Computed values

Compound  Case  Functional  Remark  O 1s BE shift (initial state only) vs. mean O BE of the defect-free film [eV]  Initial-state chemical shift of the O 1s XPS binding energy from the same atom's defect-free value [eV]
amorphous Ga-Zn oxide (Ga:Zn = 2:1)  O atom (bonded to 2 Ga and 1 Zn; 3.52 Å from the defect) at an O vacancy holding one H (charge -1; as H on metal; the missing O was bonded to 2 Ga and 1 Zn; nearest metals Ga at 1.6 Å, Zn at 1.8 Å, Ga at 3.1 Å, Zn at 3.4 Å and Ga at 3.5 Å)  r²SCAN  not checked against measurements; a learned potential made the glass; metals trap two of the electrons; without the cell's charged background, about 0.2 eV higher per unit of positive charge; with the core hole its sign may differ  -0.25  0.20